Crystal	Space group	Case	Functional	Remark	Result	experimental value
InGaPAs	P3m1, trigonal	-	GFN1-xTB (tight binding)	without LO-TO splitting	highest Γ-point phonon frequency 320 cm⁻¹	-
cubic tantalum nitride	-	-	SCAN	doubtful: it includes the strain energy of another functional's geometry	total energy per atom referenced to the wurtzite (B4) structure -26.92 meV per atom	-
BeSe	P63/mmc	-	PBEsol+D3	-	computed bandgap 0.4 eV	BeSe (F-43m): band gap = 4.0 eV
Sr2PbTiO6	I4/m, tetragonal	-	SevenNet-0 (machine-learned potential)	-	energy relative to the P4mm phase -6.25 meV per atom	-
In2Al3P5	Imm2, orthorhombic	+1% biaxial strain in the (100) plane	DFT (PBEsol)	-	cell volume per atom 23 Å^3/atom	-
chromium nitride	P-6m2, hexagonal	+2.25% shear strain between [1-100] and [11-20]	DFT-LDA	-	DOS within ~0.2 eV of E_F 0.636 states/eV per atom; average v_F 3.605 10⁵ m/s; strain energy per atom 3.497 meV per atom; shear stress τ 6.494 GPa	-
InAlPSb	P3m1, trigonal	on the lattice of GaAlPSb	DFT (PBE)	-	computed bandgap 0.0 eV	-
CuAu-I-type Ga2SbAs	-	+1.12% shear strain between [110] and [001]	PET-MAD-S 1.6 (machine-learned potential)	-	min. optical phonon freq. at Γ (imag. as negative) 72.20 cm⁻¹	-